DFT results

Q: What does r²SCAN give for Sr3Pt2Sn7 (Cmmm)?
A: The absorption of a small sphere in water (400 to 700 nm) is 19 μm²/μm³ and the absorption of a small sphere in water (700 to 1350 nm) is 5.5 μm²/μm³.

Task: estimate the r²SCAN result for ScPd14Cu (P4/mmm).
Answer: absorption of a small sphere in water (400 to 700 nm) 16 μm²/μm³ and absorption of a small sphere in water (700 to 1350 nm) 3.4 μm²/μm³

Task: estimate the r²SCAN result for SrMg2Cu9 (P63/mmc).
Answer: absorption of a small sphere in water (400 to 700 nm) 23 μm²/μm³ and absorption of a small sphere in water (700 to 1350 nm) 2.3 μm²/μm³

Q: What does r²SCAN give for Fe5Ir (Cmmm)?
A: The absorption of a small sphere in water (400 to 700 nm) is 14 μm²/μm³ and the absorption of a small sphere in water (700 to 1350 nm) is 4.8 μm²/μm³.

Q: What does r²SCAN give for CoNiCuGe (F-43m)?
A: The absorption of a small sphere in water (400 to 700 nm) is 21 μm²/μm³ and the absorption of a small sphere in water (700 to 1350 nm) is 5.1 μm²/μm³.

Task: estimate the r²SCAN result for ScPTe (Pnma).
Answer: absorption of a small sphere in water (400 to 700 nm) 8.0 μm²/μm³ and absorption of a small sphere in water (700 to 1350 nm) 2.1 μm²/μm³

Task: estimate the r2SCAN+U result for Sr2TiNbO6 (P4/mmm).
Answer: absorption of a small sphere in water (400 to 700 nm) 1.0 μm²/μm³ and absorption of a small sphere in water (700 to 1350 nm) 35 μm²/μm³

Q: What does r²SCAN give for SrIrIn3Ga (Pmma)?
A: The absorption of a small sphere in water (400 to 700 nm) is 14 μm²/μm³ and the absorption of a small sphere in water (700 to 1350 nm) is 3.5 μm²/μm³.

Q: What does r²SCAN give for La2Pd4AuP3 (P-4m2)?
A: The absorption of a small sphere in water (400 to 700 nm) is 17 μm²/μm³ and the absorption of a small sphere in water (700 to 1350 nm) is 7.8 μm²/μm³.

Q: What does r²SCAN give for TmRh4B4 (P42/nmc)?
A: The absorption of a small sphere in water (400 to 700 nm) is 14 μm²/μm³ and the absorption of a small sphere in water (700 to 1350 nm) is 5.2 μm²/μm³.

Task: estimate the r²SCAN result for Pd3Ag4Au2 (C2/m).
Answer: absorption of a small sphere in water (400 to 700 nm) 22 μm²/μm³ and absorption of a small sphere in water (700 to 1350 nm) 5.4 μm²/μm³

Q: What does r²SCAN give for Sc3Ni2Al (P4/mmm)?
A: The absorption of a small sphere in water (400 to 700 nm) is 17 μm²/μm³ and the absorption of a small sphere in water (700 to 1350 nm) is 8.6 μm²/μm³.